SCAN+rVV10 gives Fe3Si2 in R-3m, no. 166 a theoretical E_gap of 0.00 eV. MACE-MPA-0 (machine-learned potential) gives AlCN4Zr4 in Imm2, no. 44 an E_form of -1.35 eV/atom. MACE-MPA-0 (machine-learned potential) predicts that C4Hf5O in Immm, no. 71 has an average volume per atom of 12.4 Å³/atom. DFT-LDA predicts that Al6Cr6Mn in Immm, no. 71 (remark: doubtful) has a spin polarisation near the Fermi level of 6.83 %. MACE-MPA-0 (machine-learned potential) gives Hg3MgS2Se2 in R3m, no. 160 (-1% biaxial strain in the (0001) plane) an E_strained − E_unstrained of 1.436 meV/atom and an average of the two in-plane principal stresses (tension taken as positive) of -0.827 GPa. GGA-PBEsol predicts that KCN5O2 in Cc has an average volume per atom of 14.0 Å³/atom. GGA-PBEsol gives Al2C2Cr3Nb in P3m1, no. 156 an incompressibility of 193 GPa. HSE06+D3 predicts that Mo3Se8W in Cm, no. 8 has an average volume per atom of 20.2 Å³/atom. r²SCAN predicts that Ga2Al4P3Sb3 in P-4m2 (-1.2% biaxial strain in the (001) plane) has an average volume per atom of 24.2 Å³/atom. MACE-MPA-0 (machine-learned potential) predicts that Co3IrNi2Ta2 in Cmmm, no. 65 has a lowest ω_opt(Γ) (< 0 if imaginary) of 108.6 cm^-1. r²SCAN+SOC predicts that In2Mn in P4/mmm, no. 123 has a density of states within about 0.2 eV of the Fermi energy of 0.514 states/eV per atom, a maximum spin magnetic moment on a single atom of 3.659 μ_B and a magnitude of the largest atomic orbital magnetic moment of 0.012 μ_B. MS-PBEl predicts that Co2MnPt8 in C2/m, no. 12 has a theoretical E_gap of 0.00 eV. DFT-LDA predicts that CoCuNi2Sn4 in P3m1, no. 156 has a theoretical E_gap of 0.00 eV. DFT-LDA predicts that Zr2Cu3AgSi4 in C222 (remark: doubtful: it includes the strain energy of another functional's geometry) has an E_form of -0.45 eV/atom. r²SCAN gives HfN8O4Zr7 in Imm2, no. 44 an average volume per atom of 17.7 Å³/atom. r²SCAN gives GeInRh2Y in P4/nmm, no. 129 an average volume per atom of 18.9 Å³/atom.